Within r2SCAN shifted to the HSE06 gap+SOC, TlPbBiS3 (P21/m) is found to have a static refractive index n(0) of 4.01, a high-frequency dielectric constant ε∞ of 16.1, a refractive index n (λ = 589 nm) of 4.42, an optical birefringence (λ → ∞) of 0.124, a Δn at 589 nm of 0.102 and a photon energy at which the direct absorption coefficient reaches 1 μm⁻¹ of 0.70 eV.